DFT results

* Sn5Ge4Pb (R3m): PBE cell volume per atom 32.7 A^3/atom